{"compound": "1,3-cyclohexadiene adsorbed on Ir(111)", "system": "1.61 nm² cell, chd: 1,3-cyclohexadiene", "method": "rev-vdW-DF2", "remark": "not checked against measurements", "mean adsorption energy per adsorbate (negative if bound) (0.6 per nm²) [eV]": -2.58, "mean adsorption energy per adsorbate (negative if bound) (1.2 per nm²) [eV]": -2.50, "mean adsorption energy per adsorbate (negative if bound) (1.9 per nm²) [eV]": -2.43, "mean adsorption energy per adsorbate (negative if bound) (2.5 per nm²) [eV]": -2.37}
{"compound": "otherwise H-covered Si(001)-2×1 with rebonded SB steps", "system": "reaction GeH4(g) → GeH3* + H* (dissociative adsorption; GeH3 goes to the Ge atom and H to the Si atom) at two neighbouring rebonded atoms at a step's foot (bare Si and bare Ge), 4.73 nm² cell", "method": "HSE06-D3(BJ)//r2SCAN+rVV10", "remark": "r2SCAN+rVV10 missed its lab check on barriers", "activation barrier (from the adsorbed state) [eV]": 0.16, "transition-state energy (relative to the separated reactants) [eV]": -0.33, "reverse barrier [eV]": 2.20}
{"compound": "amorphous In-Zn oxide (In:Zn = 1:5)", "system": "O atom (bonded to 4 Zn; 3.64 Å from the defect) at interstitial H (charge -1; as a hydroxyl; nearest metals Zn at 2.4 Å, Zn at 2.5 Å, Zn at 2.5 Å, Zn at 2.5 Å and Zn at 2.6 Å)", "method": "LAK on r2SCAN geometries", "remark": "such values missed their lab check; a learned potential made the glass; it may ionize in a larger cell; metals trap two of the electrons, and in HSE06 such forms are almost never as stable as charge +1", "quadrupole coupling C_Q of ¹⁷O [MHz]": 1.40}
{"compound": "4H-SiC", "system": "nitrogen interstitial, 4H polytype, charge +2, spin 1/2, about Cs symmetry, nucleus: Si with 4 C at 1.84 to 1.90 Å, 2.67 Å from the atom with the most spin", "method": "DD-PBE0 on HSE06 geometries", "net spin on the atom (in its Voronoi cell) [electrons]": 0.055}
{"compound": "(110) face of HfO2 in the monoclinic P21/c phase", "system": "with water at a chemical potential of -1.5 eV from a free molecule's energy at 0 K, lowest termination found", "method": "r2SCAN+rVV10", "remark": "not checked against measurements", "water coverage [H2O per nm²]": 5.3}
{"compound": "gaseous CuO2", "system": "name: copper dioxide", "method": "ωB97M-V//ωB97X-D3(BJ)", "remark": "not checked against measurements; a ground state's spin is unsure", "adiabatic ionization energy (the cation is rearranged) [eV]": 10.24}
{"compound": "bare (100)-oriented TiN surface", "system": "ordered monolayer of the phosphonic acid C4H11O3P (R-PO(OH)2 → RPO3* + H2, R = butyl), 4.48 molecules per nm², 2 per cell", "method": "optB88-vdW on rev-vdW-DF2 geometries", "remark": "this kind of calculation missed its lab check; such changes were mostly too negative; noisy by about 0.05 eV", "change in work function on coating [eV]": 1.84}
{"compound": "180° domain wall on (010) in polar orthorhombic (Pca21) ZrO2", "system": "with the tetragonal pattern reversed and the polar layers in register, which is locally Pbca, strained across the polar axis by 0% along a and -1.5% along b", "method": "DFT (r2SCAN)", "remark": "not checked against measurements", "wall energy [mJ/m²]": -29.3, "barrier for the whole wall to move one step (with oxygen staying in its cation tetrahedron) [mJ/m²]": 486.0, "change in polarization across the wall (with oxygen staying in its cation tetrahedron) [μC/cm²]": 109.1}
{"compound": "HF2⁻ attack on a Si(OH)3-NHBH2 cluster representing SiBN with Si–N bond rupture in aqueous medium", "system": "3 further explicit waters, etchant at 1 mol/L, associative path", "method": "PBE0-D3(BJ)/SMD//B3LYP-D4", "remark": "this method missed its lab check", "Gibbs energy of the reactant complex relative to the separated reactants (25 °C) [kJ/mol]": 3.5, "Gibbs energy of the first transition state relative to the separated reactants (Si-F forms, 25 °C) [kJ/mol]": 62.5, "Gibbs energy of the first intermediate relative to the separated reactants (adduct, 25 °C) [kJ/mol]": 33.5, "Gibbs energy of the second intermediate relative to the separated reactants (adduct, 25 °C) [kJ/mol]": 71.9, "Gibbs energy of the third transition state relative to the separated reactants (Si-N breaks, 25 °C) [kJ/mol]": 74.7, "Gibbs energy of the product complex relative to the separated reactants (25 °C) [kJ/mol]": -44.5}
{"compound": "gaseous IrF(NH2)", "system": "name: amidofluoroiridium", "method": "ωB97M-V//ωB97X-D3(BJ)", "remark": "not checked against measurements; a ground state's spin is unsure", "vertical ionization energy [eV]": 9.05, "adiabatic ionization energy [eV]": 9.04, "adiabatic electron affinity [eV]": 1.90}
{"compound": "B2 MgAu", "system": "averaged over orientations, single crystal with fully diffuse surfaces", "method": "RPBE + a Boltzmann size-effect model", "remark": "not checked against measurements; its bulk resistivity comes from a calculation that missed its lab check", "square-wire resistivity at 295 K (5 nm wide) [μΩ cm]": 24.2, "square-wire resistivity at 295 K (10 nm wide) [μΩ cm]": 15.1, "square-wire resistivity at 295 K (20 nm wide) [μΩ cm]": 10.4, "square-wire resistivity at 295 K (50 nm wide) [μΩ cm]": 7.70}
{"compound": "Li2IrGa", "space_group": "F-43m", "system": "r2SCAN structure", "method": "PBEsol + Boltzmann transport with a constant mean free path", "remark": "the same calculation in r2SCAN missed its lab check; the mean Hall coefficient's sign depends on the scattering that is assumed", "ordinary weak-field Hall coefficient at 295 K (negative if electron-like) [×10⁻¹⁰ m³/C]": -0.459}